First-principles data

| crystal | space group | functional | remark | result |
|---|---|---|---|---|
| trigonal Pb2W2S3Se5 | #156 | HSEsol | - | theoretical energy band gap 0.00 eV |
| L12 Pd3Sn | Pm-3m | PET-OMat-S (machine-learned potential) | - | formation energy from the elements -0.52 eV atom⁻¹ |
| cubic Lu3TlC | #221 | SCAN | - | formation energy from the elements -0.71 eV atom⁻¹ |
| BaCaRuBO6 | F-43m | rVV10 | not the ground state | magnetic moment per atom 0.25 μB per atom |
| Mg4RuCu3 | P4/mmm | SevenNet-0 (machine-learned potential) | - | bulk modulus B0 88 GPa |
| tetragonal lithium aluminum diselenide (LiAlSe2) | #122 | r2SCAN | - | formation energy from the elements -1.28 eV atom⁻¹ |
| cubic Co3Sb | #221 | WC | - | V/N 12.2 Å³ per atom |
| orthorhombic PbHg2Zn3Se6 | #25 | PBEsol | - | effective mass of electrons 0.09 m_e |